Within HSEsol, HfSnPtSe₆ (P3m1) ([11̄00] axis strained uniaxially by +2%) (remark: doubtful: the step to a band edge, which was taken from another method's bands, may not hold here) is found to have a calculated lowest direct bandgap of 1.225 eV.